Formula & Space group & Method & ΔE_mix vs. P63mc GaAs and P63mc GaSb [meV per atom] \\
\hline
Ga2SbAs & Cm & LDA & 30.33 \\